Simulation summary

r²SCAN+rVV10 gives TlTaH2Cl8 in P-1 an electric field gradient V$_{zz}$ at Tl of -8.53 ×10²¹ V/m², a Tl quadrupolar asymmetry parameter η$_Q$ of 0.19, an electric field gradient V$_{zz}$ at Ta of -2.98 ×10²¹ V/m², a Ta quadrupolar asymmetry parameter η$_Q$ of 0.99, an absolute value of eQV_zz/h at the tantalum nucleus of 229 MHz and a frequency of the uppermost Ta NQR line of 43.8 MHz.